Formula  Space group  System  Method  Result
AlB3PAs3  Pm  -  r2SCAN meta-GGA  lattice parameter along the a axis 5.792 Å; unit-cell edge length b 3.460 Å; c-axis length 6.135 Å; mass density 4.256 g/cc; average nearest-neighbor distance 2.102 Å; lattice angle β of the conventional cell 90.08 degrees
BaY2O3 (barium yttrium oxide)  C2/m  -  r2SCAN meta-GGA  formation energy per atom -3.01 eV per atom
intermetallic Hf2Cr3Mn  R-3m  -  RPA@r²SCAN  formation energy per atom -0.19 eV per atom
Li3H3I2ClBr3  Cm  -  DFT (PBEsol)  average ε∞ 3.237; zero-frequency electronic refractive index (directional average) 1.799
ZnHgSe2  Cm  +2% uniaxial strain along [001]  Stillinger-Weber (force field)  lowest optical phonon frequency at Γ (imaginary shown as negative) 51.34 cm-1
intermetallic PtCu2  C2/m  -  HSE06 hybrid DFT  formation energy per atom -0.18 eV per atom
VTa4MoC6 (vanadium tantalum molybdenum carbide)  P-3m1  -  r²SCAN+D3(BJ)-ATM  calculated bandgap 0.00 eV
SrYZn2Si2 (strontium yttrium zinc silicide)  P-3m1  -  MS0  DOS near EF (about ±0.2 eV) 0.391 states/eV per atom